Calculated properties

| Compound | Case | Method | Remark | Result |
|---|---|---|---|---|
| lithium interstitial in amorphous Ni<sub>55</sub>W<sub>45</sub> | starting positions at the largest voids, after relaxation, mean over sites | r2SCAN | this method missed its lab check; a learned potential made the glass; other atoms move most in some hops; some hops end in hardly any well; single hops understate the barrier to diffusion | lowest hopping barrier (single jump) 1.65 eV |
| hafnium interstitial in amorphous MoN | starting positions at the largest voids, after relaxation, mean over sites | r2SCAN | this method missed its lab check; a learned potential made the glass; single hops understate the barrier to diffusion | lowest hopping barrier (single jump) 1.78 eV; E<sub>sol</sub> at the saddle point of the easiest hop, referenced to bulk Hf -0.43 eV |
| magnesium interstitial in amorphous Cu<sub>50</sub>Zr<sub>50</sub> | starting positions at the largest voids, after relaxation, mean over sites | PBEsol on r²SCAN geometries | the same calculation in r2SCAN missed its lab check; a learned potential made the glass; single hops understate the barrier to diffusion | lowest hopping barrier (single jump) 0.67 eV |
| gold interstitial in amorphous Ru<sub>70</sub>Ta<sub>30</sub> | starting positions at the largest voids, after relaxation, mean over sites | r2SCAN | this method missed its lab check; a learned potential made the glass; single hops understate the barrier to diffusion | lowest hopping barrier (single jump) 1.96 eV |
| V atom inserted into amorphous Ti<sub>47</sub>N<sub>33</sub>O<sub>20</sub> | starting positions at the largest voids, after relaxation, mean over sites | RPBE on r²SCAN geometries | the same calculation in r2SCAN missed its lab check; a learned potential made the glass; single hops understate the barrier to diffusion | lowest hopping barrier (single jump) 1.15 eV |
| platinum interstitial in amorphous NbN | starting positions at the largest voids, after relaxation, mean over sites | RPBE on r²SCAN geometries | the same calculation in r2SCAN missed its lab check; a learned potential made the glass; other atoms move most in some hops; the glass settled further at some sites; some hops don't start from their lowest state; single hops understate the barrier to diffusion | lowest hopping barrier (single jump) 1.57 eV; E<sub>sol</sub> at the saddle point of the easiest hop, referenced to bulk Pt 2.35 eV |
| yttrium interstitial in amorphous TaB<sub>2</sub> | starting positions at the largest voids, after relaxation, mean over sites | PBEsol on r²SCAN geometries | the same calculation in r2SCAN missed its lab check; a learned potential made the glass; single hops understate the barrier to diffusion | lowest hopping barrier (single jump) 3.72 eV; E<sub>sol</sub> at the saddle point of the easiest hop, referenced to bulk Y 4.20 eV |
| beryllium interstitial in amorphous TaC | starting positions at the largest voids, after relaxation, mean over sites | PBEsol on r²SCAN geometries | the same calculation in r2SCAN missed its lab check; a learned potential made the glass; the glass settled further at some sites; single hops understate the barrier to diffusion | lowest hopping barrier (single jump) 0.93 eV; E<sub>sol</sub> at the saddle point of the easiest hop, referenced to bulk Be 0.14 eV |